First-principles data

[one-shot HSE06 on r2SCAN+rVV10 orbitals and geometries] Pca2_1 Hf0.5Zr0.5O2 (100) slab in vacuum (6 cation layers), polar axis c, Hf and Zr in alternate planes, 1×2 cell, bare, doped with 1 Be for Hf and 1 O vacancy per 51 Å² cell, dopants in the outermost cation layer at the face with the lower vacuum level before doping (remark: not checked against measurements): solution energy per beryllium atom from wurtzite BeO, releasing monoclinic HfO2 = 0.224 eV per Be